Computed values

r2SCAN meta-GGA predicts that AuCuPd2Sn2 (P3m1, #156) has a theoretical density of 11.56 g/cm3, an average nearest-neighbor distance of 2.722 angstrom, an a-axis length of 4.530 angstrom, a c-axis lattice parameter of 5.746 angstrom and a mean distance d_avg of the 11 nearest atoms from the Cu site of 2.900 angstrom. r2SCAN meta-GGA predicts that Ba3VN3 (Cmcm) has a theoretical density of 5.532 g/cm3, an average nearest-neighbor distance of 2.220 angstrom, an a-axis length of 9.207 angstrom, a lattice parameter b of 11.38 angstrom, a c-axis lattice parameter of 5.788 angstrom and a mean distance d_avg of the 5 nearest atoms from the Ba site of 2.906 angstrom.